First-principles data

compound; symmetry; case; functional; remark; result
Si; -; Si self-interstitial, μ_tot(q = +2) = 0 μB, μ_tot(q = +1) = 1 μB; DD-r²SCAN; one charge is never the lowest (negative U); "mass-weighted lattice relaxation ΔQ between the +2 and +1 charge states 3.03 amu^½ Å; largest atom displacement on changing charge state, +2/+1 0.51 angstrom"
N vacancy near the interface of pseudomorphic Al₀.₅Ga₀.₅N on GaN(0001); -; distance 4.1 Å into the Al₀.₅Ga₀.₅N from interface 2, N-face GaN(0001̄) against Al₀.₅Ga₀.₅N, site coordinated by 2 Al + 2 Ga; HSE; "one site in one model; this method missed its lab check"; 1D configuration coordinate offset ΔQ, charge states +3/+1 7.4 amu^½ Å
indium vacancy (V_In) in the vicinity of the Al₂O₃/In₀.₅Ga₀.₅As(110) interface; -; 2.6 Å into the In₀.₅Ga₀.₅As from interface 2, lower (110) In₀.₅Ga₀.₅As surface against Al₂O₃, 4 As nearest neighbours; HSE; "one site in one model; one charge is only metastable; the defect moves or rebonds away from this site; includes a wider rearrangement of the stack; not converged with the cell's size; an unsure charge correction; this method missed its lab check; includes rebonding"; 1D configuration coordinate offset ΔQ, charge states +1/-1 37.4 amu^½ Å
monoclinic HfO2; P21/c; N on O's site next to Ta on Hf's site, on the O site with 3 Hf neighbours at a mean 2.08 Å, net spin 1 μB at charge +3 and 0 μB at charge +2, in a metastable form at charge +2; HSE; "one charge is never the lowest (negative U); the pair isn't bound at some charges"; "mass-weighted lattice relaxation ΔQ between the +3 and +2 charge states 2.91 amu^½ Å; largest atom displacement on changing charge state, +3/+2 0.15 angstrom"
GaN; -; vacancy–B defect pair (V_N–B_Ga), μ_tot(q = +3) = 0 μB, μ_tot(q = +2) = 1 μB; r²SCAN; one charge is never the lowest (negative U); "mass-weighted lattice relaxation ΔQ between the +3 and +2 charge states 4.17 amu^½ Å; largest atom displacement on changing charge state, +3/+2 0.28 angstrom"
ordered Hf₀.₅Zr₀.₅O₂; Pc; Sc substitutional on Hf, μ_tot(q = 0) = 1 μB, μ_tot(q = -1) = 0 μB; r²SCAN; the same atoms are lower as another defect; "mass-weighted lattice relaxation ΔQ between the 0 and -1 charge states 2.11 amu^½ Å; largest atom displacement on changing charge state, 0/-1 0.12 angstrom"
an O vacancy near the interface of Al2O3 on As-terminated GaAs(001); -; 4.7 Å into the amorphous Al2O3 from interface 1, the upper As-terminated (001) face of GaAs against Al2O3, at a site bonded to 2 Al; HSE; "one site in one model; one charge is only metastable; a lower structure may be missing; this method missed its lab check; includes rebonding"; 1D configuration coordinate offset ΔQ, charge states +2/+1 10.2 amu^½ Å
rutile SnO2; P42/mnm; Tc on Sn's site, net spin 2 μB at charge +1 and 3 μB at charge 0; r²SCAN; -; "mass-weighted lattice relaxation ΔQ between the +1 and 0 charge states 1.15 amu^½ Å; largest atom displacement on changing charge state, +1/0 0.07 angstrom"
In_P near the Al₂O₃/In-terminated InP(001) interface; -; 4.7 Å into the InP from interface 2, the lower cation-terminated (001) face of InP against Al2O3, at a site bonded to 4 In; HSE; "one site in one model; this method missed its lab check; includes rebonding"; 1D configuration coordinate offset ΔQ, charge states +2/0 20.3 amu^½ Å
monoclinic Ga₂O₃; -; vacancy–Hf defect pair (V_Ga–Hf_Ga), 4-fold O-coordinated Ga site (mean distance 1.84 Å) and 4-fold O-coordinated Ga site (mean distance 1.84 Å), total magnetic moment 1 μB for q = -1 and 0 μB for q = -2, metastable configuration for q = -2; HSE; "it has rearranged away from the named sites; one charge is never the lowest (negative U)"; "mass-weighted lattice relaxation ΔQ between the -1 and -2 charge states 2.65 amu^½ Å; largest atom displacement on changing charge state, -1/-2 0.18 angstrom"
α-quartz SiO₂; -; Zr–Ge defect pair (Zr_Si–Ge_Si), μ_tot(q = 0) = 0 μB, μ_tot(q = -1) = 1 μB; HISS; "the same atoms are lower as another defect; the pair isn't bound at some charges"; "mass-weighted lattice relaxation ΔQ between the 0 and -1 charge states 9.49 amu^½ Å; largest atom displacement on changing charge state, 0/-1 0.83 angstrom"
ZnTe; -; Ge substitutional on Zn, μ_tot(q = +1) = 1 μB, μ_tot(q = 0) = 0 μB; HSE; -; "mass-weighted lattice relaxation ΔQ between the +1 and 0 charge states 3.07 amu^½ Å; largest atom displacement on changing charge state, +1/0 0.12 angstrom"